According to BEEF-vdW (VASP), O adsorbed on monolayer Pd on Pt(111) after exposure to 10 L of O2 at 450 K has a chemisorption energy of the last oxygen atoms added of -1.06 eV and an average adsorption energy per O atom of -1.06 eV.